Calculated properties

H2O adsorbed on Al/Cu-terminated θ-CuAl2(101) | rev-vdW-DF2 (remark: this method missed its lab check) | adsorption energy (negative if bound) -0.56 eV
RhF6 adsorbed on Rh(111) precovered with 7.9 CO per nm², 1.01 nm² cell | rev-vdW-DF2 (remark: this method missed its lab check on clean surfaces) | adsorption energy (negative if bound) -3.07 eV | change in adsorption energy from the clean surface (positive if weaker) 1.00 eV
Al(EtCp)Cl2 adsorbed on Al/Ru-terminated RuAl(110) | rev-vdW-DF2 (remark: this method missed its lab check; an adsorbate's ring lies on the surface, and has nearly left its metal) | adsorption energy (negative if bound) -3.45 eV | formation energy (against Al(s), CH4(g), HCl(g) and H2(g)) 1.27 eV
atomic N on the bare (001) surface of monoclinic WO₃, θ = 0.92 nm⁻² | rev-vdW-DF2//r2SCAN+rVV10 (remark: not checked against measurements; at best metastable, as a reacted form is lower in r2SCAN+rVV10) | adsorption energy (negative if bound) -2.17 eV | adsorption energy (against half a free N2 molecule) 2.99 eV
Hf(NMe2)4 adsorbed on AlN(0001), with OH on three in four of the top Al atoms and H2O on the rest, adsorbed as the whole molecule, 1.00 per square nanometre | rev-vdW-DF2//r2SCAN+rVV10 (remark: not checked against measurements; the slab has an unscreened polarization field; the surface is metastable, as it has a lower form; at best metastable, as a reacted form is lower in r2SCAN+rVV10) | adsorption energy (negative if bound) -0.95 eV
CH₃/Al₃Ta(110) (Al termination, N(CH₃)₂ precoverage 3.6 nm⁻²), in-plane cell area 1.4 nm² | optB88-vdW//rev-vdW-DF2 (remark: the same calculation in rev-vdW-DF2 missed its lab check on clean surfaces) | adsorption energy (negative if bound) -2.05 eV | change in adsorption energy from the clean surface (positive if weaker) 0.09 eV
SiH₄ adsorbed on Si-terminated CoSi₂(111) precovered with 5.4 Co per nm², in-plane cell area 1.12 nm² | RPBE//rev-vdW-DF2 (remark: the same calculation in rev-vdW-DF2 missed its lab check on clean surfaces; an adsorbed state may be short-lived; it may split as it lands) | adsorption energy (negative if bound) -1.14 eV
OH(ads) on clean Cu(110), adsorbed as the whole molecule, 0.93 per square nanometre | vdW-DF2 (remark: the same calculation in r2SCAN+rVV10 missed its lab check) | adsorption energy (negative if bound) -3.10 eV
SiH₃Cl adsorbed on Si-terminated PtSi(011) (axes b < a < c) precovered with 15.8 Si per nm², in-plane cell area 1.58 nm² | r2SCAN+rVV10//rev-vdW-DF2 (remark: the same calculation in rev-vdW-DF2 missed its lab check on clean surfaces; the search may have missed a lower arrangement of the layer) | adsorption energy (negative if bound) -0.38 eV | change in adsorption energy from the clean surface (positive if weaker) -0.03 eV
AlMe2(OiPr) adsorbed on Si(111), with one CH3 on each top Si atom, coverage 0.87 per nm², intact | ωB97M-V//r2SCAN+rVV10 (remark: not checked against measurements; counts from the monomer, though the vapour can be largely dimers) | adsorption energy (negative if bound) -0.60 eV
HBr adsorbed on a bare amorphous HfO₂ slab, adsorbed as the whole molecule, 0.84 per square nanometre | rev-vdW-DF2//r2SCAN+rVV10 (remark: not checked against measurements; one small patch, and a learned potential made the glass; at best metastable, as a reacted form is lower in r2SCAN+rVV10) | adsorption energy (negative if bound) -0.51 eV
O₃ adsorbed on fluorinated MgO(111) with 13.1 bridging F per nm², adsorbed as the whole molecule, 1.09 per square nanometre | r2SCAN+rVV10 (remark: not checked against measurements) | adsorption energy (negative if bound) -0.18 eV
adsorption of W(CO)₆ on fluorinated anatase TiO₂(101) bearing 5.2 terminal and 5.2 bridging F per nm², adsorbed as the whole molecule, 0.86 per square nanometre | RPBE-D3//r2SCAN+rVV10 (remark: not checked against measurements; the gap nearly closes, so it's sensitive to the cell and method) | adsorption energy (negative if bound) -0.45 eV
NH3 adsorbed on Ru(0001) precovered with 5.9 Cl per nm², 1.02 nm² cell | rev-vdW-DF2 (remark: this method missed its lab check on clean surfaces) | adsorption energy (negative if bound) -1.43 eV | change in adsorption energy from the clean surface (positive if weaker) -0.24 eV
Ni(iPr-dad)2 adsorbed on Ni/Si-terminated NiSi(111) precovered with 0.6 iPr-dad per nm², 1.54 nm² cell, iPr-dad: 1,4-diisopropyl-1,4-diazabutadiene | optB88-vdW//rev-vdW-DF2 (remark: the same calculation in rev-vdW-DF2 missed its lab check on clean surfaces; the layer rearranges into a higher form than its reference, and a lower one may exist) | adsorption energy (negative if bound) -1.43 eV | change in adsorption energy from the clean surface (positive if weaker) 0.63 eV
SiI₃OCH₃* on Si-terminated HfSi(210) (cell axes b < c < a) | RPBE//rev-vdW-DF2 (remark: the same calculation in rev-vdW-DF2 missed its lab check; an adsorbate has partly split; some starts fell apart, so it may be short-lived) | adsorption energy (negative if bound) -1.22 eV | formation energy (against CH4(g), H2O(g), SiH4(g), HI(g) and H2(g)) -2.38 eV
Ir(C₂H₄)₂(acac) adsorbed on Ir(211) precovered with 2.2 B per nm², 1.82 nm² cell, acac: acetylacetonate | RPBE//rev-vdW-DF2 (remark: the same calculation in rev-vdW-DF2 missed its lab check on clean surfaces; it may split as it lands) | adsorption energy (negative if bound) -0.51 eV | change in adsorption energy from the clean surface (positive if weaker) -0.05 eV
adsorbed ScBr₃ on Al₃Sc(111) (mixed Al/Sc termination, C₂H₅ precoverage 5.2 nm⁻²), in-plane cell area 1.16 nm² | RPBE//rev-vdW-DF2 (remark: the same calculation in rev-vdW-DF2 missed its lab check on clean surfaces) | adsorption energy (negative if bound) -0.31 eV
O2 adsorbed on fluorinated wurtzite ZnO(0001), with 5.6 bridging F per nm², coverage 0.92 per nm², intact | RPBE-D3//r2SCAN+rVV10 (remark: not checked against measurements; the slab has an unscreened polarization field) | adsorption energy (negative if bound) -0.14 eV
SiH₄ adsorbed on I-precovered Mo(110) with 6.2 I atoms per nm², in-plane cell area 1.12 nm² | RPBE//rev-vdW-DF2 (remark: the same calculation in rev-vdW-DF2 missed its lab check on clean surfaces; the layer rearranges into a higher form than its reference, and a lower one may exist; it may split as it lands) | adsorption energy (negative if bound) 0.50 eV
SiH₃CH₃ adsorbed on Si-terminated IrSi(011) (axes b < a < c) carrying 8.9 preadsorbed Cl per nm², in-plane cell area 1.57 nm² | rev-vdW-DF2 (remark: this method missed its lab check on clean surfaces) | adsorption energy (negative if bound) -0.26 eV
Si₃H₈ on Si-terminated MnP-type RhSi(011) (cell axes b < a < c) pre-covered with 8.8 Cl/nm², in-plane cell area 1.58 nm² | RPBE//rev-vdW-DF2 (remark: the same calculation in rev-vdW-DF2 missed its lab check on clean surfaces) | adsorption energy (negative if bound) 0.97 eV
RuCp2 adsorbed on fluorinated α-Al2O3(0001), with 5.1 terminal F and 5.1 bridging F per nm², adsorbed as the whole molecule, 0.73 per square nanometre | r2SCAN+rVV10 (remark: not checked against measurements; a bond of the surface opens) | adsorption energy (negative if bound) -1.22 eV
Mo(CO)₆/h-BN (freestanding monolayer), adsorbed as the whole molecule, 0.74 per square nanometre | r2SCAN+rVV10 (remark: not checked against measurements) | adsorption energy (negative if bound) -0.38 eV
SiMe3(NHSiMe3) adsorbed on GaN(0001), with OH on three in four of the top Ga atoms and H2O on the rest, adsorbed as the whole molecule, 0.95 per square nanometre | RPBE-D3//r2SCAN+rVV10 (remark: not checked against measurements; the slab has an unscreened polarization field; the surface is metastable, as it has a lower form) | adsorption energy (negative if bound) -0.59 eV
AlEt3 adsorbed on fluorinated bixbyite Y2O3(111), with 3.1 bridging F per nm², adsorbed as the whole molecule, 0.52 per square nanometre | ωB97M-V//r2SCAN+rVV10 (remark: not checked against measurements; counts from the monomer, though the vapour can be largely dimers) | adsorption energy (negative if bound) -2.76 eV
O3 adsorbed on fluorinated monoclinic ZrO2(001), with 7.5 bridging F per nm², coverage 0.93 per nm², intact | RPBE-D3//r2SCAN+rVV10 (remark: not checked against measurements) | adsorption energy (negative if bound) -0.28 eV
SiH4 adsorbed on Si-terminated Mo3Si(110) precovered with 8.9 Si per nm², 1.35 nm² cell | RPBE//rev-vdW-DF2 (remark: the same calculation in rev-vdW-DF2 missed its lab check on clean surfaces) | adsorption energy (negative if bound) 0.13 eV
H2 adsorbed on bare TiN(111), ending in Ti, coverage 1.08 per nm², intact | r2SCAN+rVV10 (remark: this method missed its lab check; the slab's magnetism is unchecked; the slab's magnetism is probably much exaggerated; at best metastable, as a reacted form is lower in r2SCAN+rVV10) | adsorption energy (negative if bound) -0.50 eV
atomic N adsorbed on amorphous Si3N4 with 4.3 F and 4.3 NH per nm², coverage 0.86 per nm² | RPBE-D3//r2SCAN+rVV10 (remark: not checked against measurements; one small patch, and a learned potential made the glass; the surface is metastable, as it has a lower form; a bond of the surface opens) | adsorption energy (negative if bound) -2.94 eV | adsorption energy (against half a free N2 molecule) 2.12 eV
SiH4 adsorbed on Si-terminated tetragonal MoSi2(112) precovered with 4.0 PF3 per nm², 1.24 nm² cell | optB88-vdW//rev-vdW-DF2 (remark: the same calculation in rev-vdW-DF2 missed its lab check on clean surfaces; the surface itself rearranges; the layer rearranges into a lower form than its reference; an adsorbed state may be short-lived; the layer has a lower arrangement that the search missed; the search may have missed a lower arrangement of the layer) | adsorption energy (negative if bound) -0.42 eV | change in adsorption energy from the clean surface (positive if weaker) -0.14 eV
Mo(CO)₆ on the bare (0001) facet of hexagonal La₂O₃, adsorbed as the whole molecule, 0.83 per square nanometre | RPBE-D3//r2SCAN+rVV10 (remark: not checked against measurements; a bond of the surface opens) | adsorption energy (negative if bound) -0.27 eV